Simulation summary

InSn₃Se₄(110) surface (P4/mmm), 5.9-Å-thick slab by DFT-PBEsol -> density of states within about 0.2 eV of the Fermi level 0.160 states/eV per atom
FePt₂Ni₈(100) surface (C2/m), 6.2-Å-thick slab by DFT-HSE06 -> density of states within about 0.2 eV of the Fermi level 0.248 states/eV per atom, spin polarisation near the Fermi level -12.39 %, largest spin moment on one atom 3.466 μB
Co3Pt5 (P4/mmm), (110) surface, 9.5 Å film by DFT-r2SCAN -> density of states within about 0.2 eV of the Fermi level 0.787 states/eV per atom, spin polarisation near the Fermi level -56.92 %, largest spin moment on one atom 2.273 μB
CaZn₂AlSi(100) surface (Imm2), 12.0-Å-thick slab by optPBE-vdW -> density of states within about 0.2 eV of the Fermi level 0.366 states/eV per atom
Sc₂SnN(11-20) surface (P6₃/mmc), 8.2-Å-thick slab by DFT (LDA) -> density of states within about 0.2 eV of the Fermi level 0.615 states/eV per atom
TaRu5 (P-62m), (10-10) surface, 16.4 Å film by DFT-r2SCAN -> density of states within about 0.2 eV of the Fermi level 1.013 states/eV per atom
Zr6CO2, (10-10) film, about 15 Å thick (on the ordered crystal's own axes), with Se for the outermost O by HSEsol -> density of states within about 0.2 eV of the Fermi level 0.598 states/eV per atom
Cr₂Rh₅(001) surface (C2/c), 16.9-Å-thick slab by r2SCAN+rVV10 (remark: doubtful) -> density of states within about 0.2 eV of the Fermi level 1.048 states/eV per atom, spin polarisation near the Fermi level 33.75 %, largest spin moment on one atom 3.421 μB
V8Co (I4/mmm), (110) surface, 6.2 Å film by DFT-PBEsol -> density of states within about 0.2 eV of the Fermi level 1.456 states/eV per atom
Ba₂Ag(110) surface (I4/mmm), 11.5-Å-thick slab by DFT-PBEsol -> density of states within about 0.2 eV of the Fermi level 1.094 states/eV per atom
Ti(11-20) surface (R-3m), 5.8-Å-thick slab by MS1 -> density of states within about 0.2 eV of the Fermi level 1.049 states/eV per atom
LaAgCu (C2/m), (100) surface, 8.1 Å film by DFT-HSE06 -> density of states within about 0.2 eV of the Fermi level 0.642 states/eV per atom
BaZn (Pm-3m), (110) surface, 16.9 Å film by vdW-DF3-opt1 -> density of states within about 0.2 eV of the Fermi level 0.908 states/eV per atom
Rh₂Pt₃ (I4/mmm) by r2SCAN+SOC -> density of states within about 0.2 eV of the Fermi level 1.610 states/eV per atom
ZrTa₂Ir₂Ga₂(10-11) surface (R-3m), 3.7-Å-thick slab by DFT-r2SCAN -> density of states within about 0.2 eV of the Fermi level 1.024 states/eV per atom
CoCu₂(001) surface (P2/m), 12.3-Å-thick slab by HSEsol -> density of states within about 0.2 eV of the Fermi level 0.278 states/eV per atom, spin polarisation near the Fermi level -24.84 %, largest spin moment on one atom 2.178 μB
Mn₂Ga₅(100) surface (P4/mbm), 8.7-Å-thick slab by DFT-r2SCAN -> density of states within about 0.2 eV of the Fermi level 0.474 states/eV per atom, spin polarisation near the Fermi level -19.45 %, largest spin moment on one atom 3.461 μB
Ca₂Ag₃In₂(100) surface (C2/m), 10.2-Å-thick slab by DFT-PBEsol (remark: doubtful: this method may have relaxed the cell to another structure than the given one) -> density of states within about 0.2 eV of the Fermi level 0.505 states/eV per atom
W2Co (I4/mcm) by DFT-PBEsol -> density of states within about 0.2 eV of the Fermi level 0.849 states/eV per atom
LaNiGe₃ (I4mm) by DFT-PBEsol -> density of states within about 0.2 eV of the Fermi level 0.245 states/eV per atom
Nb₂IrPdSi₂(010) surface (Pmc2₁), 14.6-Å-thick slab by DFT (LDA) -> density of states within about 0.2 eV of the Fermi level 0.739 states/eV per atom
Ca₂MgRh₂ (P4/mbm) by DFT-PBEsol -> density of states within about 0.2 eV of the Fermi level 0.352 states/eV per atom, shear modulus (Hill average) 30.76 GPa, Young's modulus (Hill average) 80.04 GPa, elastic constant C11 103.1 GPa, elastic constant C12 60.45 GPa, elastic constant C13 43.52 GPa
La₃Co₃Bi(0001) surface (P6₃/m), 8.5-Å-thick slab by DFT-PBEsol -> density of states within about 0.2 eV of the Fermi level 0.816 states/eV per atom, largest spin moment on one atom 0.000 μB
Y2Rh2In (Immm), (010) surface, 11.6 Å film by vdW-DF3-opt1 -> density of states within about 0.2 eV of the Fermi level 0.716 states/eV per atom
V3Ru (Fm-3m), (110) surface, 10.4 Å film by DFT-HSE06 -> density of states within about 0.2 eV of the Fermi level 0.657 states/eV per atom
MgLaAgSi₂ (I-4m2) by OFR2 -> density of states within about 0.2 eV of the Fermi level 0.466 states/eV per atom
Sc₄O₅(001) surface (I4/m), 8.6-Å-thick slab by DFT-r2SCAN -> density of states within about 0.2 eV of the Fermi level 0.335 states/eV per atom
CoPt₂Cu(100) surface (I4/mmm), 3.8-Å-thick slab by DFT-r2SCAN -> density of states within about 0.2 eV of the Fermi level 0.846 states/eV per atom, spin polarisation near the Fermi level -56.86 %, largest spin moment on one atom 2.292 μB
SrCuMnSe₃(010) surface (P2₁/m), 5.9-Å-thick slab by DFT-HSE06 -> density of states within about 0.2 eV of the Fermi level 0.138 states/eV per atom, spin polarisation near the Fermi level 100 %, largest spin moment on one atom 4.185 μB
ordered Ga₀.₅Al₀.₅As(11-20) surface (P-3m1), 5.6-Å-thick slab by SCAN+rVV10 (remark: doubtful: the cell's symmetry or starting geometry may have kept it from a lower structure) -> density of states within about 0.2 eV of the Fermi level 0.458 states/eV per atom
Ni₅Si(010) surface (Pmmn), 10.9-Å-thick slab by MS-PBEl -> density of states within about 0.2 eV of the Fermi level 0.725 states/eV per atom, spin polarisation near the Fermi level -50.02 %, largest spin moment on one atom 0.528 μB
BaAu₂GaAl(100) surface (P4/nmm), 6.9-Å-thick slab by DFT-r2SCAN (remark: doubtful) -> density of states within about 0.2 eV of the Fermi level 0.565 states/eV per atom